Computed values

According to r²SCAN, a substitutional nitrogen impurity at the oxygen site paired with a substitutional titanium impurity at the hafnium site in monoclinic HfO2 (charge +3, on the O site with 3 Hf at 2.04 to 2.14 Å, atom: O with 1 N at 1.46 Å, 1 Ti at 1.97 Å and 2 Hf at 2.40 to 2.75 Å, 1.5 Å from the defect) has a ground-state q_Bader(O) of -0.84 e and a defect-induced change in the Bader charge on oxygen of 0.45 e.